Calculated properties

## orthorhombic ordered Ga0.25Al0.75P0.75Sb0.25 [Pmm2]
HSE06 hybrid DFT results
calculated lowest direct bandgap: 1.499 eV

## rhombohedral KNaLiAs [R3m]
r2SCAN meta-GGA results
calculated lowest direct bandgap: 0.405 eV